Simulation summary

DFT-PBEsol gives In3Ga2As2Bi3 in R3m (remark: doubtful: the k-mesh, or the interpolation on it, may be too coarse; metallic, and in good metals electrons carry most of the heat; the lattice part leaves out scattering by electrons, so may be too high) a mean lattice thermal conductivity at 300 K of 2.281 W/(m K), a lattice thermal conductivity across the c axis at 300 K of 2.801 W/(m K), a lattice thermal conductivity along the c axis at 300 K of 1.241 W/(m K) and a mean lattice thermal conductivity at 300 K with a single isotope of each element of 2.285 W/(m K). PET-OMAD-S+D3(BJ) (machine-learned potential) gives ordered AgIn0.5Ga0.5O2 in R-3m, rhombohedral (2 + 2 superlattice) a mean lattice thermal conductivity at 300 K of 12.49 W/(m K), a lattice thermal conductivity across the c axis at 300 K of 11.37 W/(m K), a lattice thermal conductivity along the c axis at 300 K of 14.73 W/(m K) and a mean lattice thermal conductivity at 300 K with a single isotope of each element of 12.57 W/(m K). PET-MAD-S 1.6+D3(BJ) (machine-learned potential) gives ordered Sc0.2Al0.8N in I-4m2, tetragonal (-0.75% uniaxial strain along [100]) a mean lattice thermal conductivity at 300 K of 109.7 W/(m K), a lattice thermal conductivity across the c axis at 300 K of 140.5 W/(m K) and a mean lattice thermal conductivity at 300 K with a single isotope of each element of 109.8 W/(m K). PET-OMat-S (machine-learned potential) gives BaZnO2 in P3121 a mean lattice thermal conductivity at 300 K of 1.821 W/(m K), a lattice thermal conductivity across the c axis at 300 K of 1.728 W/(m K), a lattice thermal conductivity along the c axis at 300 K of 2.007 W/(m K) and a mean lattice thermal conductivity at 300 K with a single isotope of each element of 1.826 W/(m K). DFT-PBEsol gives NaBeAs in P4/nmm (remark: doubtful: two programs disagree under PBEsol) a mean lattice thermal conductivity at 300 K of 8.422 W/(m K), a lattice thermal conductivity across the c axis at 300 K of 10.79 W/(m K), a lattice thermal conductivity along the c axis at 300 K of 3.678 W/(m K) and a mean lattice thermal conductivity at 300 K with a single isotope of each element of 8.422 W/(m K). Experimentally, unstrained CdS (P63mc) has a thermal conductivity of 0.16 W/(cm K) (283 K). Experimentally, unstrained CdS (greenockite, P63mc) has a thermal conductivity of 14 W/(m K) (in the basal plane). Experimentally, unstrained CdS (wurtzite, P63mc) has a thermal conductivity of 0.2 W/(cm K) (along c). PET-OMat-S (machine-learned potential) gives wurtzite cadmium monosulfide in P63mc, hexagonal (-1.5% uniaxial strain along [1-100]) a mean lattice thermal conductivity at 300 K of 14.53 W/(m K), a lattice thermal conductivity across the c axis at 300 K of 13.90 W/(m K), a lattice thermal conductivity along the c axis at 300 K of 15.78 W/(m K) and a mean lattice thermal conductivity at 300 K with a single isotope of each element of 15.23 W/(m K). PET-MAD-S 1.6 (machine-learned potential) predicts that wurtzite-derived Mg2SbN3 in Cmc21 has a mean lattice thermal conductivity at 300 K of 39.26 W/(m K) and a mean lattice thermal conductivity at 300 K with a single isotope of each element of 40.79 W/(m K). DFT-PBEsol gives Cd3MgS2Te2 in R3m (remark: doubtful) a mean lattice thermal conductivity at 300 K of 3.015 W/(m K) and a mean lattice thermal conductivity at 300 K with a single isotope of each element of 3.070 W/(m K).